| Formula | System | Theory | Remark | Vacuum level step across the film (positive-polarization side minus negative-polarization side) [eV] |
|---|---|---|---|---|
| a free-standing (111) film of 8 cation layers cut from polar orthorhombic (Pca21) ZrO2 | polar axis c, with 4 H2O taken up on each face and 1 × (H⁺ taken off on the positive face and H⁺ added on the negative face) per 46 Å² cell | r2SCAN on r2SCAN+rVV10 geometries | not checked against measurements; some molecules are loosely bound and turn easily; sensitive to the arrangement of H | 0.96 |
| 6-cation-layer unsupported (101) slab of polar Pmn2_1 HfO2 | indexed on a 3.4 × 5.1 × 3.8 Å cell, 1×2 cell, with 1 × (O²⁻ added on the positive face and O²⁻ taken off on the negative face) per 52 Å² cell | PBEsol on r2SCAN+rVV10 geometries | not checked against measurements; it may have no barrier to the lower form; only metastable | 0.50 |
| a free-standing (001) film of 6 cation layers cut from polar orthorhombic (Pca21) Hf0.5Zr0.5O2 | polar axis c, Hf and Zr in alternate planes, with 2 HCl taken up on each face per 26 Å² cell, faces named by its polarization as cut | r2SCAN+rVV10 | not checked against measurements; the film left that phase as it relaxed, and what it became depends on the search; sensitive to the arrangement of H | 0.00 |